{"compound": "InO(NO₃)", "space_group": "Pcca", "method": "rev-vdW-DF2", "cell volume per atom [Å^3/atom]": 13.1}
{"compound": "Tl2WO6", "space_group": "P42/mnm", "method": "r2SCAN", "cell volume per atom [Å^3/atom]": 13.4}
{"compound": "NaBa₃SiS₃", "space_group": "I-43m", "method": "r2SCAN", "cell volume per atom [Å^3/atom]": 31.2}
{"compound": "CsCuThSe₃", "space_group": "Cmcm", "method": "r2SCAN", "cell volume per atom [Å^3/atom]": 31.1}
{"compound": "KIr₂PtGa₄", "space_group": "P4/mmm", "method": "r2SCAN", "cell volume per atom [Å^3/atom]": 18.6}
{"compound": "Ru₄Ga₃Ge₄", "space_group": "P-4c2", "method": "r2SCAN", "cell volume per atom [Å^3/atom]": 14.8}
{"compound": "NaAlS₂", "space_group": "I-42d", "method": "r2SCAN", "cell volume per atom [Å^3/atom]": 22.5}
{"compound": "CdGe₃S₄", "space_group": "R-3m", "method": "r²SCAN+rVV10", "cell volume per atom [Å^3/atom]": 21.8}
{"compound": "RbCa₂Th₂Ti₄VO₁₆", "space_group": "C2/c", "method": "r2SCAN", "cell volume per atom [Å^3/atom]": 12.8}
{"compound": "Sr₃Mg₃Sb₄", "space_group": "I-43d", "method": "r2SCAN", "cell volume per atom [Å^3/atom]": 30.5}
{"compound": "NaLaY₆Zr₂N₁₀", "space_group": "P-6m2", "method": "r2SCAN", "cell volume per atom [Å^3/atom]": 14.4}
{"compound": "TbMoSi", "space_group": "Pmmn", "method": "r2SCAN", "cell volume per atom [Å^3/atom]": 19.5}